pristine hexagonal La2O3(0001), F atom (in F4S; bonded to S, and to La of the surface; F-S 1.58 Å, F-surface La 3.00 Å) of reacted SF6 (split into F4S (on La) and 2 × F (on La)), adsorption density 0.83 nm⁻² by r2SCAN+rVV10 (remark: other products may be lower) -> height above the topmost non-hydrogen atom of the adsorbate-free surface 2.5 Å
hydroxylated m-HfO2(-111) with 2.3 terminal OH, 2.3 bridging OH and 2.3 H2O per nm², N atom (bonded to 2 C and Hf; N-C 1.44 to 1.46 Å, N-Hf 2.04 Å) of intact adsorbed Hf(NMe2)4, adsorption density 0.76 nm⁻² by r2SCAN+rVV10 (remark: at best metastable, as a reacted form is lower; a bond of the surface opens) -> height above the topmost non-hydrogen atom of the adsorbate-free surface 1.2 Å
clean Al(111), C atom (in C4F4; bonded to F and 2 C; C-F 1.34 Å, C-C 1.35 to 1.48 Å) of reacted hexafluorobutadiene (split into 2 × F (on Al) and C4F4 (on Al)), adsorption density 0.91 nm⁻² by r2SCAN+rVV10 (remark: other products may be lower) -> height above the topmost non-hydrogen atom of the adsorbate-free surface 3.0 Å
clean TiN(100) surface, O atom (in C11H10Co2O5; bonded to C, and to Ti of the surface; O-C 1.19 Å, O-surface Ti 2.28 Å; one of 3 alike) of the adsorbed product of the step CCTBA → CO* + C11H10Co2O5* (CCTBA dissociates at its Co-C bond), adsorption density 0.86 nm⁻² by r2SCAN+rVV10 (remark: the product may have lower forms) -> height above the topmost non-hydrogen atom of the adsorbate-free surface 2.2 Å
bare Cu(111), N atom (bonded to 2 C and Zr; N-C 1.45 to 1.46 Å, N-Zr 2.08 Å) of intact adsorbed Zr(NEtMe)4, coverage 0.67 per nm² by r2SCAN+rVV10 -> height above the topmost non-hydrogen atom of the adsorbate-free surface 5.0 Å
bare β-Ga2O3 (010) surface, F atom (in F5W; bonded to W; F-W 1.87 Å; one of 2 alike) of reacted WF6 (split into F5W (on Ga and O) and F (on Ga)), adsorption density 0.73 nm⁻² by r2SCAN+rVV10 (remark: the surface is metastable, as it has a lower form; other products may be lower) -> height above the topmost non-hydrogen atom of the adsorbate-free surface 1.7 Å
bare Rh(111), C atom (bonded to 3 H and C; one of 2 alike) of intact adsorbed Ru(EtCp)2, coverage 1.01 per nm² by r2SCAN+rVV10 (remark: partly dissociated, with a bond stretched by over 18%) -> height above the topmost non-hydrogen atom of the adsorbate-free surface 3.7 Å